Calculated properties

Calculations on F⁻-induced Al–N bond scission in the AlN model cluster Al(OH)2(H2O)-NHAl(OH)2(H2O) in water (3 additional explicit water molecules, 1 M etchant, pathway in which the metal first binds the incoming group) with ωB97M-V/C-PCM//B3LYP-D4 (remark: this method missed its lab check; the change with temperature is unreliable; the metal has fewer neighbors than in many solids, so may react far more easily than its film; the metal may hold too few waters; ωB97M-V's barriers on metals are below measured ones; forms with a further bridge, which can be much lower, were left out) yield a log10 of the Eyring rate per bond in s⁻¹ (80 °C, 1 mol/L of etchant) of 6.6. With PBE0-D3(BJ)/SMD//B3LYP-D4, we obtain for aqueous H2O2 oxidation of the Si-Ge bond in a Si(OSiH3)3-GeH3 cluster representing SiGe with a native oxide layer (multistep oxidation in 1 M etchant with 3 extra explicit solvent waters) (remark: this method missed its lab check; the change with temperature is unreliable; ωB97M-V's barriers for Ge and SiGe are far above those from measured etch rates) a log10 of the Eyring rate per bond in s⁻¹ (80 °C, 1 mol/L of etchant) of -4.4. With ωB97M-V/C-PCM//B3LYP-D4, we obtain for neutral Si–Ge bond hydrolysis in Si(GeH3)2(OH)–GeH3 (SiGe cluster model) in water (in neat water with 3 additional explicit waters, associative route) (remark: this method missed its lab check; the change with temperature is unreliable; a lower path may exist; ωB97M-V's barriers for Ge and SiGe are far above those from measured etch rates) a log10 of the Eyring rate per bond in s⁻¹ (80 °C, in pure water) of -2.7 and a log10 of the Eyring rate per bond in s⁻¹ (160 °C, in pure water) of -1.4. Calculations on the oxidative attack of aqueous HO2⁻ on the Ge–Si bond of the GeH(SiH3)2–SiH3 cluster model of SiGe (multistep oxidation in 1 M etchant with 3 extra explicit solvent waters) with ωB97M-V/C-PCM//B3LYP-D4 (remark: this method missed its lab check; the change with temperature is unreliable; ωB97M-V's barriers for Ge and SiGe are far above those from measured etch rates) yield a log10 of the Eyring rate per bond in s⁻¹ (80 °C, 1 mol/L of etchant) of 6.1. With PBE0-D3(BJ)/SMD//B3LYP-D4, we obtain for the reaction of the F⁻ ion with Si(SiH3)(OH)2-H (a cluster model of Si) in water that breaks the Si-H bond (3 extra explicit H2O, [etchant] = 1 M, associative pathway) (remark: this method missed its lab check; the change with temperature is unreliable) a log10 of the Eyring rate per bond in s⁻¹ (80 °C, 1 mol/L of etchant) of 1.5. Calculations on the cleavage of the Si-N bond in Si(NH2)2F-NHSiH3 (Si3N4 cluster model) by aqueous HF in the presence of HCl (explicit solvation by 3 extra waters, 1 molar etchant in preassociated form, associative channel) with r2SCAN-D4/SMD//B3LYP-D4 (remark: this method missed its lab check; the change with temperature is unreliable; probably overstates the barrier, as another protonated group would leave first; ωB97M-V's Si-N barriers are far below those from measured etch rates) yield a log10 of the Eyring rate per bond in s⁻¹ (80 °C, 1 mol/L of preassociated etchant) of 8.5. Calculations on the aqueous cleavage of the Si-H bond of Si(SiH3)(CH3)(OH)-H (a cluster model of silicon with carbon) by OH⁻ (3 extra explicit H2O, [etchant] = 1 M, associative pathway) with PBE0-D3(BJ)/SMD//B3LYP-D4 (remark: this method missed its lab check; the change with temperature is unreliable) yield a log10 of the Eyring rate per bond in s⁻¹ (80 °C, 1 mol/L of etchant) of 3.8. Calculations on hydrolysis of the Si–N bond in the silicon nitride cluster model Si(NHSiH3)(NH2)2-NHSiH3 by water in aqueous solution (in neat water with 3 additional explicit waters, associative route) with LC-ωPBE-D3(BJ)/SMD//B3LYP-D4 (remark: this method missed its lab check; the change with temperature is unreliable; ωB97M-V's Si-N barriers are far below those from measured etch rates) yield a log10 of the Eyring rate per bond in s⁻¹ (80 °C, in pure water) of 0.1 and a log10 of the Eyring rate per bond in s⁻¹ (160 °C, in pure water) of 0.9. With LC-ωPBE-D3(BJ)/SMD//B3LYP-D4, we obtain for the aqueous cleavage of the In-P bond of In(OH)2(H2O)-PH2 (a cluster model of InP) by HBr (3 further explicit waters, etchant at 1 mol/L, its parts already together, a path on which the metal first binds the new group) (remark: this method missed its lab check; the change with temperature is unreliable; a lower path may exist; the metal has fewer neighbors than in many solids, so may react far more easily than its film; the metal may hold too few waters; ωB97M-V's barriers on metals are below measured ones) a log10 of the Eyring rate per bond in s⁻¹ (80 °C, 1 mol/L of preassociated etchant) of -5.1. With DLPNO-CCSD(T)/CBS//B3LYP-D4 plus ωB97M-V/SMD solvation, we obtain for the aqueous cleavage of the Ge-H bond of Ge(OH)3-H by F⁻ (3 further explicit waters, etchant at 1 mol/L, associative path) (remark: this method missed its lab check; the change with temperature is unreliable; ωB97M-V's barriers for Ge and SiGe are far above those from measured etch rates) a log10 of the Eyring rate per bond in s⁻¹ (80 °C, 1 mol/L of etchant) of -12.6. With ωB97M-V/C-PCM//B3LYP-D4, we obtain for the aqueous cleavage of the Ga-O bond of Ga(OH)2(H2O)-OGa(OH)2(H2O) (a cluster model of Ga2O3) by H2O2 (keeping its O-O bond) (3 further explicit waters, etchant at 1 mol/L, a path on which the metal first binds the new group) (remark: this method missed its lab check; the change with temperature is unreliable; the metal has fewer neighbors than in many solids, so may react far more easily than its film; the metal may hold too few waters; ωB97M-V's barriers on metals are below measured ones; forms with a further bridge, which can be much lower, were left out) a log10 of the Eyring rate per bond in s⁻¹ (80 °C, 1 mol/L of etchant) of 7.6. With r2SCAN-D4/SMD//B3LYP-D4, we obtain for the oxidation of the Si–H bond in the SiGe cluster model Si(GeH3)(SiH3)2–H by HO2⁻ in water (multistep oxidation in 1 M etchant with 3 extra explicit solvent waters) (remark: this method missed its lab check; the change with temperature is unreliable) a log10 of the Eyring rate per bond in s⁻¹ (80 °C, 1 mol/L of etchant) of 5.0. With LC-ωPBE-D3(BJ)/SMD//B3LYP-D4, we obtain for H3PO4-assisted hydrolysis of the Si–O bond in the SiO2 cluster model Si(OSiH3)2F-OSiH3 in aqueous solution (3 extra explicit H2O, [etchant] = 1 M, associative pathway) (remark: this method missed its lab check; the change with temperature is unreliable) a log10 of the Eyring rate per bond in s⁻¹ (80 °C, 1 mol/L of etchant) of 2.0 and a log10 of the Eyring rate per bond in s⁻¹ (160 °C, 1 mol/L of etchant) of 2.0. Calculations on the wet-etch step in which aqueous HF2⁻ and NH4⁺ together break the Ta-O bond of the Ta2O5 model TaO(OH)2-OTaO(OH)2 (with 3 extra waters treated explicitly, 1 mol L⁻¹ preassembled etchant, metal first coordinates the incoming group) with ωB97M-V/C-PCM//B3LYP-D4 (remark: this method missed its lab check; the change with temperature is unreliable; rough, as its top isn't a saddle; the metal has fewer neighbors than in many solids, so may react far more easily than its film; the metal may hold too few waters; ωB97M-V's barriers on metals are below measured ones; forms with a further bridge, which can be much lower, were left out) yield a log10 of the Eyring rate per bond in s⁻¹ (80 °C, 1 mol/L of preassociated etchant) of 1.2. Calculations on the aqueous cleavage of the Si-Si bond of SiH(OH)-SiH2 in the ring SiH(OH)(SiH2)4 (a cluster model of amorphous silicon) by HF2⁻ (3 extra explicit H2O, [etchant] = 1 M, associative pathway) with PBE0-D3(BJ)/SMD//B3LYP-D4 (remark: this method missed its lab check; the change with temperature is unreliable) yield a log10 of the Eyring rate per bond in s⁻¹ (80 °C, 1 mol/L of etchant) of 3.2. With LC-ωPBE-D3(BJ)/SMD//B3LYP-D4, we obtain for the aqueous cleavage of the Ge-H bond of Ge(GeH3)F2-H (a cluster model of germanium) by HF2⁻ (3 further explicit waters, etchant at 1 mol/L, associative path) (remark: this method missed its lab check; the change with temperature is unreliable; ωB97M-V's barriers for Ge and SiGe are far above those from measured etch rates) a log10 of the Eyring rate per bond in s⁻¹ (80 °C, 1 mol/L of etchant) of -6.3.